HISS gives Tc on Hf's site in monoclinic HfO2 [P21/c] (net spin 1 μB at charge +2 and 2 μB at charge +1) (remark: the host also self-traps holes; such values missed their lab check) a vertical emission energy if radiative (hole capture at charge +1) of 0.13 eV and a vertical photoionization energy (hole release from charge +2) of 2.25 eV.